{"compound": "the reaction Ta(N(CH3)2)2(NH3)* → Ta(N(CH3)2)2* + NH3* on N-terminated ε-TaN(10-11)", "method": "optB88-vdW//rev-vdW-DF2", "remark": "the same calculation in rev-vdW-DF2 missed its lab check", "intrinsic activation energy of the surface step, from the adsorbed reactant [eV]": 0.69}